DFT results

## bare amorphous Al2O3, etch step *AlCl + HCl(g) → *AlCl-Cl + H (on 1 Cl) (HCl splitting its H-Cl bond; once the site has reacted with 1 HCl), at a site with one Al that starts bonded to O at 1.71, O at 1.79, O at 1.82 and Cl at 2.11 Å, 1.11 nm² cell
RPBE//r²SCAN+rVV10 results
remark: not checked against measurements; a lower path may exist; one patch of a glass that a learned potential made
barrier height ΔE‡ above the adsorbed pre-reaction complex: 0.81 eV
barrier height relative to the separated reactants: 0.67 eV

## H-passivated Si(110) with a single H on every outermost Si atom, reaction Si-H* + AlMe3 → Si-AlMe2* + CH4 (ligand exchange on a hydrogen-ended surface), cell area 1.25 nm²
RPBE//r²SCAN+rVV10 results
remark: not checked against measurements
intrinsic activation energy (adsorbed state to transition state): 1.19 eV
ETS relative to the separated reactants: 1.40 eV
reverse activation barrier Ea,r with respect to the adsorbed products: 1.56 eV
overall Ea (max. rise from any state to a later state, incl. desorption): 1.40 eV

## (101) surface of α-cristobalite SiO2 with 4.9 Q³ silanols per nm², reaction O-H* + GaCl3 → O-GaCl2* + HCl (first ligand exchange), cell area 1.63 nm²
RPBE//r²SCAN+rVV10 results
remark: r2SCAN+rVV10 missed its lab check on barriers
intrinsic activation energy (adsorbed state to transition state): 1.05 eV
ETS relative to the separated reactants: 0.61 eV
reverse activation barrier Ea,r with respect to the adsorbed products: 0.41 eV

## amorphous Si3N4 surface terminated with 4.3 NH2 and 4.3 NH per nm², etch step (*N)3Si(OH) + H2O(g) → (*N)2Si(OH)2 + *NH (H2O breaking the Si-N back bond), reacting Si: initial d(Si-O) = 1.65 Å, d(Si-N) = 1.73, 1.78, 1.79 Å, 1.79 Å bond broken, 1.16 nm² supercell
r²SCAN+rVV10 results
remark: this method missed its lab check on barriers; its edge-sharing tetrahedra may be unusually reactive; one patch of a glass that a learned potential made; one site of one small amorphous model; the surface is metastable, as it has a lower form
barrier height ΔE‡ above the adsorbed pre-reaction complex: 1.04 eV
barrier height relative to the separated reactants: 0.17 eV
reverse barrier: 1.89 eV

## bare germanium (001) wafer surface, 2×1 reconstructed, reaction Si3H8(g) → Si3H7* + H* (dissociative adsorption) at neighbouring atoms of two dimers in one row (bare Ge and bare Ge), 2.56 nm² supercell
RPBE//r²SCAN+rVV10 results
remark: r2SCAN+rVV10 missed its lab check on barriers
ΔE‡ (from the adsorbed state): 0.12 eV
transition state energy with respect to the isolated reactants: 0.78 eV
reverse barrier: 1.17 eV
energetic span δE, max(Ej − Ei) with state j after state i: 0.78 eV

## otherwise clean AlN(10-10) surface, reaction GaCl3(g) + NH2* → NH(GaCl2)* + HCl(g) (exchange with a surface group; the two bonds swap partners) at a surface Al atom, N-H at a neighbouring site, 1.23 nm² periodic surface cell
r²SCAN+rVV10 results
remark: not checked against measurements; the products lie above the transition state; the reference surface relaxed to a lower form; the saddle covers only part of the step; the surface rearranged as it relaxed
ΔE‡ (from the adsorbed state): 2.35 eV
transition state energy with respect to the isolated reactants: -1.48 eV
effective energy barrier including the desorption step (largest climb from any state to any later state): 3.07 eV

## Si0.5Ge0.5(100)-(2×1), with one F on each dimer atom, etch step H(g) → H (on the site's neighbour Si), with the surface's Ge-Si parted (the first reaction of H• near the Si-Si back bond of (*GeF)(*Si)2SiF), near the site: one Si that starts bonded to Si at 2.35, Ge at 2.40, Ge at 2.40 and Ge at 2.40 Å, 1.22 nm² cell
r²SCAN+rVV10 results
remark: this method missed its lab check on barriers; another bond may react more easily; no saddle was found; one random arrangement of the alloy; semilocal DFT tends to lower or remove radicals' barriers
barrier height above the first point on the reaction path: 0.00 eV

## otherwise hydrogen-terminated Ge(001) 2x1 surface, reaction SiHCl3(g) → SiHCl2* + Cl* (dissociative adsorption; SiHCl2 goes to the Ge atom and Cl to the Ga atom) at the two atoms of one dimer (bare Ge and bare Ga), 2.56 nm² supercell
HSE06-D3(BJ)//r²SCAN+rVV10 results
remark: r2SCAN+rVV10 missed its lab check on barriers
ΔE‡ (from the adsorbed state): 0.68 eV
transition state energy with respect to the isolated reactants: -0.01 eV
energetic span δE, max(Ej − Ei) with state j after state i: 0.68 eV